Simulation summary

Ba2Ca2BiSbS in I4mm; r2SCAN+rVV10; in-plane (ab) electron effective mass 0.19 m₀; me*[001] 1.3 m₀
lithium neodymium tetraphosphate (LiNdP4O12) in C2/c; r2SCAN; electron effective mass at 20° from [101] 0.56 m₀; electron m* (∥ b) 0.58 m₀; electron effective mass at 14° from [10−1] 0.61 m₀